Calculated properties

Ca₈N₄Se (F-43m, No. 216) was studied in r²SCAN+D3(BJ)-ATM (remark: doubtful), where its direction-averaged hole mass mh (harmonic mean) equals 1.221 m0.